Calculated properties

- tetragonal Li2Au2Ni (space group P4/mmm), 1:1 superlattice: BEEF-vdW (remark: doubtful: it includes the strain energy of another functional's geometry) E_form -0.23 eV atom⁻¹
- orthorhombic Ca2AgN (space group Cmcm): r²SCAN volume per atom 20.3 Å3/atom
- trigonal GeIBr (space group P3m1), 3:3 superlattice: rev-vdW-DF2 volume per atom 32.6 Å3/atom
- tetragonal Nb2Co4AlGa (space group P4/mmm), 1:1 superlattice: MACE-MPA-0 (machine-learned potential) volume per atom 13.0 Å3/atom
- monoclinic BaCaSeTe (space group P2_1/m): PET-OMAD-S (machine-learned potential) B_0 38 GPa
- MoWPt2Pd2 (space group Pmm2), 2 + 2 superlattice: PBEsol D(E) averaged from about 0.4 eV below to about 0.4 eV above E_F 0.573 states/eV per atom
- tetragonal MgCdTeSe (space group P4/mmm), 1:1 superlattice: HSE06 D(E) averaged from about 0.4 eV below to about 0.4 eV above E_F 0.090 states/eV per atom
- tetragonal TaFeNi2 (space group P4/mmm): SCAN (remark: doubtful: it includes the strain energy of another functional's geometry) E_form -0.17 eV atom⁻¹
- monoclinic La2AgAuO4 (space group P2), 2:2 superlattice: SevenNet-0+D3(BJ) (machine-learned potential) B_0 98 GPa
- cubic Zr6Al2BC (space group Fm-3m), 1:1 superlattice: r²SCAN E_form -0.54 eV atom⁻¹
- HfBiTe, two-dimensional crystal, two monolayers in the same orientation, tellurium above tellurium: HSE06+D3(BJ) (remark: doubtful) vacuum work function 4.66 eV
- tetragonal Y3PAs2 (space group I4/mmm): MS1 (remark: doubtful: it includes the strain energy of another functional's geometry) E_form -1.70 eV atom⁻¹
- tetragonal Ca2PtRhSi2 (space group P-4m2), 1:1 superlattice: PET-OMat-S (machine-learned potential) volume per atom 20.1 Å3/atom
- V5Cu (space group P4/mmm): PBEsol calculated band gap 0.00 eV
- CsRbAgCuTe2 (space group P3m1), 1 + 1 superlattice: PET-MAD-S 1.6 (machine-learned potential) volume per atom 34.4 Å3/atom
- Co4Ni4N (space group I4/mmm), 1 + 1 superlattice: PBEsol+DMFT largest local d moment surviving at long times in the paramagnet 0.769 μB, maximum instantaneous local moment of a d shell 1.598 μB, ratio of the quasiparticle effective mass to the band mass 2.437